Calculated properties

clean copper (111) surface, tetrakis(dimethylamido)hafnium adsorbed on a full inhibitor layer of isopropanol (bound by iPrOH → C3H7O* + ½ H2; 3.4 per nm²), 1.48 nm² cell by r2SCAN+rVV10 (remark: not checked against measurements) → molecular adsorption energy (negative if bound) -0.65 eV
amorphous Si3N4 with 4.3 NH2 and 4.3 NH per nm², triisobutylaluminium adsorbed, 2.33 nm² cell by optB88-vdW//r2SCAN+rVV10 (remark: not checked against measurements; one patch of a glass that a learned potential made; the slab has a lower form) → molecular adsorption energy (negative if bound) -2.12 eV
amorphous SiO₂ surface with an OH density of 4.1 nm⁻², hydridodimethylaluminium adsorbed on a full inhibitor layer of (dimethylamino)trimethylsilane (bound by SiMe3(NMe2) + H* → SiC3H9* + C2H7N; 2.8 per nm²), 1.45 nm² cell by r2SCAN+rVV10 (remark: not checked against measurements; one patch of a glass that a learned potential made; the slab has a lower form) → molecular adsorption energy (negative if bound) -0.81 eV
amorphous HfO₂ surface with OH groups at a density of 6.7 nm⁻², following the adsorption step Ru(DMBD)(CO)₃ → Ru(DMBD)(CO)₂* + CO, H2 adsorbed, 1.19 nm² cell by rev-vdW-DF2//r2SCAN+rVV10 (remark: not checked against measurements; one patch of a glass that a learned potential made; the precursor's own reaction is doubtful) → molecular adsorption energy (negative if bound) -0.10 eV
bare (100) face of TiN, MoO2Cl2 adsorbed on a full inhibitor layer of benzaldehyde (bound by benzaldehyde → benzaldehyde*; 2.2 per nm²), 1.78 nm² cell by r2SCAN+rVV10 (remark: not checked against measurements; its electronic state is in doubt) → molecular adsorption energy (negative if bound) -2.05 eV
Ru(0001) surface covered by disordered RuO₂ with 3.8 OH/nm² (Ru native-oxide model), H2 adsorbed on a full inhibitor layer of acetylacetone (enol) (bound by Hacac + OH* → C5H7O2* + H2O; 2.5 per nm²), 1.57 nm² cell by r2SCAN+rVV10 (remark: this method missed its lab check on layers' densities and losses; one patch of a glass that a learned potential made) → molecular adsorption energy (negative if bound) -0.10 eV
clean molybdenum (110) surface, H2 adsorbed on a full inhibitor layer of methanesulfonic acid (bound by MeSO3H → CH3SO3* + ½ H2; 5.9 per nm²), 1.54 nm² cell by optB88-vdW//r2SCAN+rVV10 (remark: r2SCAN+rVV10 missed its lab check on layers' densities and losses) → molecular adsorption energy (negative if bound) -0.19 eV
model native oxide of Mo: a-MoO₃, 4.1 OH nm⁻², bis(ethylcyclopentadienyl)ruthenium adsorbed on a full inhibitor layer of ethanol (bound by EtOH + OH* → C2H5O* + H2O; 3.4 per nm²), 1.46 nm² cell by rev-vdW-DF2//r2SCAN+rVV10 (remark: not checked against measurements; its electronic state is in doubt; one patch of a glass that a learned potential made) → molecular adsorption energy (negative if bound) -0.88 eV
clean tungsten (110) surface, tetrakis(ethylmethylamido)hafnium adsorbed on a full inhibitor layer of aniline (bound by aniline → C6H6N* + ½ H2; 2.7 per nm²), less one molecule per cell,, 1.48 nm² cell by rev-vdW-DF2//r2SCAN+rVV10 (remark: not checked against measurements) → molecular adsorption energy (negative if bound) -1.06 eV
clean rhodium (111) surface, tetrakis(dimethylamido)hafnium adsorbed on a full inhibitor layer of aniline (bound by aniline → C6H6N* + ½ H2; 3.0 per nm²), less one molecule per cell,, 0.99 nm² cell by rev-vdW-DF2//r2SCAN+rVV10 (remark: not checked against measurements; its electronic state is in doubt; r2SCAN+rVV10's magnetism here may be an artefact) → molecular adsorption energy (negative if bound) -1.13 eV
bare TaN(100) (cubic, distorted), MoCl5 adsorbed on a full inhibitor layer of (dimethylamino)trimethylsilane (bound by SiMe3(NMe2) → SiC5H14N* + ½ H2; 1.9 per nm²), less one molecule per cell,, 1.54 nm² cell by r2SCAN+rVV10 (remark: not checked against measurements; its electronic state is in doubt; the ideal slab's distortion is peculiar to this cell) → molecular adsorption energy (negative if bound) -7.79 eV
bare Pt(111), tris(acetylacetonato)ruthenium adsorbed, 1.67 nm² cell by optB88-vdW//r2SCAN+rVV10 (remark: not checked against measurements; its electronic state is in doubt; the adsorbed molecule has a nearly broken bond) → molecular adsorption energy (negative if bound) -2.41 eV
Si(100)(2×1) saturated with one NH₂/H pair per dimer (all NH₂ on one side of the row), MoO2Cl2 adsorbed on a full inhibitor layer of butanethiol (bound by BuSH + NH2* → C4H9S* + NH3; 3.4 per nm²), 1.18 nm² cell by optB88-vdW//r2SCAN+rVV10 (remark: not checked against measurements) → molecular adsorption energy (negative if bound) -0.51 eV
clean cobalt (0001) surface, (1-ethyl-1,4-cyclohexadiene)(ethylbenzene)ruthenium adsorbed, 1.47 nm² cell by rev-vdW-DF2//r2SCAN+rVV10 (remark: this method missed its lab check on desorption; the adsorbed molecule has a nearly broken bond) → molecular adsorption energy (negative if bound) -1.89 eV
H-capped germanium (100)-(2×1) surface, one H on each atom of the dimers, tricarbonyl(trimethylenemethane)ruthenium adsorbed, 1.28 nm² cell by HSE06-D3(BJ)//r2SCAN+rVV10 (remark: not checked against measurements) → molecular adsorption energy (negative if bound) -0.54 eV
amorphous Al₂O₃ with 7.2 OH nm⁻² after the reaction O-H* + MoOF₄ → O-MoOF₃* + HF, H2 adsorbed, 1.11 nm² cell by r2SCAN+rVV10 (remark: not checked against measurements; one patch of a glass that a learned potential made; the slab has a lower form) → molecular adsorption energy (negative if bound) -0.10 eV
amorphous WO₃ with an OH density of 4.1 nm⁻², as a model of native W oxide, dicarbonyl(methylcyclopentadienyl)(nitrosyl)molybdenum adsorbed, 1.46 nm² cell by optB88-vdW//r2SCAN+rVV10 (remark: not checked against measurements; one patch of a glass that a learned potential made) → molecular adsorption energy (negative if bound) -1.00 eV
Si-OH/Ge-H-terminated Si₀.₅Ge₀.₅(100), every dimer having OH on its Si and H on its Ge, on alternate sides of the row, tricarbonyl(trimethylenemethane)ruthenium adsorbed on a full inhibitor layer of (dimethylamino)trimethylsilane (bound by SiMe3(NMe2) + H* → SiC3H9* + C2H7N; 3.3 per nm²), 1.22 nm² cell by HSE06-D3(BJ)//r2SCAN+rVV10 (remark: not checked against measurements; one random arrangement of the alloy) → molecular adsorption energy (negative if bound) -0.48 eV
hydroxylated monoclinic ZrO2(-111), with 4.5 bridging OH per nm², carrying the product of Ru(chd)(CO)3 → Ru(chd)(CO)2* + CO, H2 adsorbed, 1.33 nm² cell by rev-vdW-DF2//r2SCAN+rVV10 (remark: not checked against measurements) → molecular adsorption energy (negative if bound) -0.10 eV
bare NiAl(110), MoF6 adsorbed, 0.92 nm² cell by optB88-vdW//r2SCAN+rVV10 (remark: not checked against measurements; the adsorbed molecule has a nearly broken bond) → molecular adsorption energy (negative if bound) -2.85 eV